{"formula": "gas-phase reaction In(triaz) → In + triaz", "case": "triaz: 1,3-diisopropyltriazenido", "xc": "a collision-limit estimate on PBE0-D3(BJ)", "remark": "not checked against measurements; spin-orbit coupling is treated only roughly", "upper limit of log10 k∞ (k∞ in s⁻¹) at 200 °C": -14.9, "upper limit of log10 k∞ (k∞ in s⁻¹) at 300 °C": -9.3, "upper limit of log10 k∞ (k∞ in s⁻¹) at 400 °C": -5.5}
{"formula": "niobium metal", "sg": "Im-3m, cubic", "case": "Ru in solid solution", "xc": "r2SCAN", "remark": "this method missed its lab check on differences between solutes", "equilibrium activation enthalpy of vacancy-assisted diffusion, with its most stable site as the zero of energy [eV]": 4.34}
{"formula": "4H-SiC(0001), with one H on each top Si atom, after adsorbing 8.1 H per nm²", "case": "removal of one surface atom as SiH3(g), 0.98 nm² cell", "xc": "r2SCAN+rVV10", "remark": "not checked against measurements; a rebuilt layer, which a real surface needn't reach; an upper bound; on the hexagonally stacked one of this polytype's two terraces", "energy of removal at the most favourable site found, using surface ligands where any are needed [eV]": 3.15}
{"formula": "free pair of neutral sulfur and ruthenium atoms", "case": "head-on impact, CM-frame energies, lowest electronic state obtained", "xc": "scalar-relativistic CCSD(T)", "remark": "not checked against measurements; less sure, as one determinant describes the pair poorly", "distance of closest approach r_0 at E = 300 eV [Å]": 0.786}
{"formula": "beta-trisilicon tetranitride", "sg": "P6_3/m, hexagonal", "case": "carbon–germanium complex (C(Si)–Ge(Si)), charge 0, Cs symmetry, local vibrational mode: the 3rd highest of 4, in a phonon gap", "xc": "r2SCAN", "remark": "may lie within the host's longitudinal optical band", "tilt of the defect C atom's oscillation direction away from the c-axis [°]": 27}
{"formula": "CH3CH2CH(ads) → CH3CH2C(ads) + H(ads) on Al-terminated Al3Ti(110)", "xc": "harmonic transition-state theory on optB88-vdW//rev-vdW-DF2", "remark": "the same calculation in rev-vdW-DF2 missed its lab check on barriers", "log10(k_f/s⁻¹) at 200 °C": 8.7, "log10(k_f/s⁻¹) at 300 °C": 9.5, "log10(k_f/s⁻¹) at 400 °C": 10.1, "common logarithm of the rate constant of the back reaction in s⁻¹ per site, at 300 °C and unit coverages": 10.3}
{"formula": "Ni(EtCp)2 adsorbed on Ni-terminated δ-Ni2Si(100) (axes b < a < c)", "xc": "optB88-vdW//rev-vdW-DF2", "remark": "the same calculation in rev-vdW-DF2 missed its lab check", "adsorption energy, with more negative values meaning stronger binding [eV]": -2.10, "E_f [reference phases: Ni(s), CH4(g), H2(g)] [eV]": 12.96}
{"formula": "gaseous BMe(NEtMe)", "case": "name: (ethylmethylamido)(methyl)boron", "xc": "r2SCAN-D4//ωB97X-D3(BJ)", "remark": "not checked against measurements", "vertical IE [eV]": 7.02, "adiabatic ionization energy [eV]": 5.64}